First-principles data

## pristine β-Ga$_2$O$_3$(010), etch step *Ga + *OH + HF(g) → *Ga-F + H2O(g) (HF turning OH into H2O; once the site has reacted with 1 HF), periodic slab with a lateral area of 1.37 nm²
RPBE//r2SCAN+rVV10 results
remark: not checked against measurements; includes a rearrangement after desorption; the surface is metastable, as it has a lower form
desorption energy E$_{des}$ of the volatile product: 0.97 eV

## amorphous In-Ga-Zn oxide (In:Ga:Zn = 3:1:1), O atom (neighbours In at 2.09 Å (which has 6 O), In at 2.10 Å (5 O), In at 2.29 Å (6 O), In at 2.29 Å (5 O)), defect-free, quenched sample 8, 1 eV broadening, energy scale calibrated to ZnO's measured peak
r2SCAN with a full core hole results
remark: such values missed their lab check; a learned potential made the glass
O K-edge absorption onset at a cross section of 0.25 Mb: 531.50 eV
intensity-weighted mean energy of the O K-edge absorption (528–548 eV): 538.28 eV
oxygen K-edge absorption peak energy (1st of 3 peaks): 533.3 eV
O K-edge NEXAFS peak energy (2nd peak out of 3): 537.9 eV
O K-edge XANES peak position (peak 3 of 3): 544.3 eV

## Ru(0001), with a quarter layer of O in hcp hollows (2×2), C atom (bonded to 3 H and N) of intact adsorbed MeNH2, coverage 0.99 per nm²
r2SCAN ΔSCF on r2SCAN+rVV10 geometries results
remark: not checked against measurements
core-level C 1s binding-energy shift (relative to C bonded to 3 H and N in gaseous MeNH2, after adding the adsorbate-free surface's work function): -0.73 eV
initial-state part of the C 1s shift (relative to C bonded to 3 H and N in gaseous MeNH2, after adding the adsorbate-free surface's work function): 1.58 eV
final-state (screening) part of the C 1s shift (relative to C bonded to 3 H and N in gaseous MeNH2, after adding the adsorbate-free surface's work function): -2.31 eV

## cubic diamond (C), Co$_{C}$ center, spin magnetic moments of 1 and 2 μB in charge states 0 and -1, respectively
HISS results
remark: such values missed their lab check
vertical PL energy, conduction band electron captured by the defect at q = 0: 2.27 eV
Franck-Condon photoionization energy for electron release from charge -1: 2.77 eV
photon energy of vertical emission on hole capture at charge -1, if radiative: 3.25 eV
vertical photoionisation energy for hole release from charge state 0: 3.75 eV